Computed values

| compound | symmetry | system | theory | remark | result |
|---|---|---|---|---|---|
| AgCu5Sn2 intermetallic | Amm2 | - | SevenNet-l3i5 (machine-learned potential) | - | arithmetic mean of the Voigt and Reuss shear moduli 19.36 GPa; Young's modulus (Voigt–Reuss–Hill average) 54.70 GPa |
| copper nickel indium antimonide (Cu3Ni3In2Sb2) | Pmm2 | -3.6% biaxial strain in the (001) plane, other dimensions held | DFT (PBEsol) | doubtful: the k-mesh, or the interpolation on it, may be too coarse | N(E) within ~0.2 eV of E_F 0.340 states/eV per atom |
| cobalt nickel silicide (Co3Ni2Si10) | I4/mmm | -2.4% biaxial strain in the (110) plane | r2SCAN meta-GGA | - | N(E) within ~0.4 eV of E_F 0.200 states/eV per atom |
| TaSbMo2O11 | R3m | - | PET-OMat-S+D3(BJ) (machine-learned potential) | - | volume per atom 15.6 Å^3/atom |
| Au5Bi intermetallic | R32 | - | r2SCAN+D3(BJ) | - | calculated E_gap 0.00 eV |
| Sn4Si4C5Ge3 | P3m1 | at 1.5 GPa | rev-vdW-DF2 | - | volumetric strain -1.836 % |
| Sb (antimony) | Pm-3m | - | DFT (PBEsol) | doubtful | N(E) within ~0.4 eV of E_F 0.499 states/eV per atom |
| MnNiCl4 | - | sheet, on the lattice of CdNiCl4 | HSE06 hybrid DFT | - | highest spin magnetic moment among all atomic sites 4.477 μB |
| TiSn2S5Se | P3m1 | +2.25% uniaxial strain along [0001], other dimensions held | DFT-LDA | - | energy relative to the unstrained structure 1.147 meV/atom; uniaxial stress (+ tensile, − compressive) 0.714 GPa |
| β′-MgAg | - | +0.75% biaxial strain in the (111) plane | DFT (PBEsol) | - | N(E) within ~0.2 eV of E_F 0.288 states/eV per atom; average electron speed at the Fermi level 12.83 10⁵ m/s; energy relative to the unstrained structure 1.077 meV/atom; mean in-plane normal stress in the tension-positive convention 1.291 GPa |
| strontium copper cobalt oxide (Sr2CuCoO6) | P4/mmm | +1% uniaxial strain along [100] | DFT (PBEsol) | - | magnetization M 0.31 μ_B/atom |
| Sn3Ge5C2 | Imm2 | - | MACE-MPA-0 (machine-learned potential) | - | frequency of the lowest Γ-point optical mode (negative values denote imaginary frequencies) 32.82 1/cm |